Computed values

Calculations on the (11-20) surface of RbBa2PCl2 [P-6m2] (8.9 Å film) with r2SCAN yield a CBM depth below vacuum of 1.46 eV.